Calculated properties

| Compound | Symmetry | System | Functional | Remark | Result |
|---|---|---|---|---|---|
| Mo<sub>5</sub>TaV<sub>2</sub> | I4/mmm, No. 139 | - | PET-OMAD-S (machine-learned potential) | - | V/N 14.9 A^3/atom |
| Hg<sub>3</sub>S<sub>2</sub>Se | Cmc2<sub>1</sub>, No. 36 | - | HSE06 | - | calculated E<sub>g</sub> 0.25 eV |
| Lu2Ti2O7 | C2/m | +3% uniaxial strain along [001] | HSE06+BSE | doubtful | exciton binding energy (lowest direct state) 1.103 eV; energy of the first bright exciton 4.508 eV; refractive index at 589 nm including excitonic effects 2.082 |
| InSn | P2<sub>1</sub>/m, No. 11 | - | BEEF-vdW | - | V/N 28.9 A^3/atom |
| ordered Rb0.75K0.25I | Cmmm | -3% equibiaxial strain in (001) | PBEsol | - | V/N 45.5 A^3/atom |
| N<sub>3</sub>Y<sub>2</sub>Zr | P-3m1, No. 164 | at 12 GPa | MS-B86bl | - | V/N 12.9 A^3/atom |
| IrRbS<sub>2</sub> | R3m, No. 160 | - | RPA@r2SCAN | - | formation energy -0.88 eV per atom |
| Ru4PtNi | Cmmm | - | PBEsol | - | lowest optical phonon frequency at Γ (imaginary shown as negative) 127.2 cm^-1 |